When Ca_As in diarsenic triselenide (As2Se3) (C2/m, No. 12) (Wyckoff letter i, multiplicity 4, bonded to 6 Se, mean bond length 2.68 Å) is calculated with DD-RSH-CAM, the minimum Ca–Se interatomic distance in charge state -1 is 2.85 Å and the Δr(Ca) from the lattice site, q = -1 is 0.19 Å.